{"formula": "Cd2Nb2O7", "sg": "Fd-3m", "xc": "HSE06, of the electrons alone, at long wavelengths", "birefringence Δn": 0.000, "index of refraction (n)": 2.289}